Mg2 Mn1 O8 P2 [P2₁/c, monoclinic] (at 300 K) was studied in r²SCAN+U, where its median mean free path of heat-carrying phonons equals 26 nm, its median velocity of the phonons responsible for heat conduction equals 3.4 km/s and its median phonon scattering time for heat-carrying modes equals 7.3 ps.
Within r²SCAN, Al1 B1 Cu2 Se4 [I4̄, tetragonal] (at 300 K) is found to have a median mean free path of heat-carrying phonons of 110 nm, a median velocity of the phonons responsible for heat conduction of 2.5 km/s and a median phonon scattering time for heat-carrying modes of 38 ps.
Within r²SCAN, ZnPdScO4 [C2/c] (at 600 K) is found to have a median mean free path of heat-carrying phonons of 58 nm, a median velocity of the phonons responsible for heat conduction of 3.1 km/s and a median phonon scattering time for heat-carrying modes of 16 ps.
Mn1 O6 Sc2 Sn1 [R3, rhombohedral] (at 600 K) was studied in r²SCAN+U, where its median mean free path of heat-carrying phonons equals 31 nm, its median velocity of the phonons responsible for heat conduction equals 3.6 km/s and its median phonon scattering time for heat-carrying modes equals 6.4 ps.
F4 Ni1 Zn1 [P1̄, triclinic] (at 300 K) was studied in r²SCAN+U, where its median mean free path of heat-carrying phonons equals 8.1 nm, its median velocity of the phonons responsible for heat conduction equals 2.5 km/s and its median phonon scattering time for heat-carrying modes equals 3.0 ps.
Co1 F4 Rb2 [I4/mmm, tetragonal] (at 300 K) was studied in r²SCAN+U, where its median mean free path of heat-carrying phonons equals 15 nm, its median velocity of the phonons responsible for heat conduction equals 2.2 km/s and its median phonon scattering time for heat-carrying modes equals 6.2 ps.
Within r²SCAN+U, Sr4CoSbO8 [Cmmm] (at 300 K) is found to have a median mean free path of heat-carrying phonons of 2.3 nm, a median velocity of the phonons responsible for heat conduction of 2.8 km/s and a median phonon scattering time for heat-carrying modes of 1.0 ps.
Mg2 P2 Se6 [R3̄, rhombohedral] (at 600 K) was studied in r²SCAN+rVV10, where its median mean free path of heat-carrying phonons equals 24 nm, its median velocity of the phonons responsible for heat conduction equals 2.4 km/s and its median phonon scattering time for heat-carrying modes equals 8.3 ps.
Cu1 Ga5 S8 [P4̄2m, tetragonal] (at 600 K) was studied in r²SCAN, where its median mean free path of heat-carrying phonons equals 63 nm, its median velocity of the phonons responsible for heat conduction equals 2.6 km/s and its median phonon scattering time for heat-carrying modes equals 24 ps.
Cu1 Ge1 P3 Si1 [Cm, monoclinic] (at 300 K) was studied in r²SCAN, where its median mean free path of heat-carrying phonons equals 360 nm, its median velocity of the phonons responsible for heat conduction equals 3.5 km/s and its median phonon scattering time for heat-carrying modes equals 89 ps.
Within r²SCAN, calcium sulfite (CaSO₃) [P2₁/c, monoclinic] (at 300 K) is found to have a median mean free path of heat-carrying phonons of 12 nm, a median velocity of the phonons responsible for heat conduction of 3.1 km/s and a median phonon scattering time for heat-carrying modes of 4.0 ps.
Within r²SCAN, As2 La2 Mn1 O2 Zn1 [P4̄m2, tetragonal] (at 300 K) is found to have a median mean free path of heat-carrying phonons of 33 nm, a median velocity of the phonons responsible for heat conduction of 2.4 km/s and a median phonon scattering time for heat-carrying modes of 15 ps.
In6WO12 [R-3] (at 300 K) was studied in r²SCAN, where its median mean free path of heat-carrying phonons equals 37 nm, its median velocity of the phonons responsible for heat conduction equals 2.9 km/s and its median phonon scattering time for heat-carrying modes equals 11 ps.
Within r²SCAN, N5 Nb1 Sr2 W1 [Cmc2₁, orthorhombic] (at 600 K) is found to have a median mean free path of heat-carrying phonons of 8.2 nm, a median velocity of the phonons responsible for heat conduction of 2.5 km/s and a median phonon scattering time for heat-carrying modes of 3.2 ps.
Within r²SCAN+U, Ge2 Mg1 Mn1 O6 [C2/c, monoclinic] (at 300 K) is found to have a median mean free path of heat-carrying phonons of 48 nm, a median velocity of the phonons responsible for heat conduction of 3.4 km/s and a median phonon scattering time for heat-carrying modes of 12 ps.
Within r²SCAN, Na2 O3 Ti1 [C2/c, monoclinic] (at 600 K) is found to have a median mean free path of heat-carrying phonons of 10 nm, a median velocity of the phonons responsible for heat conduction of 3.5 km/s and a median phonon scattering time for heat-carrying modes of 2.6 ps.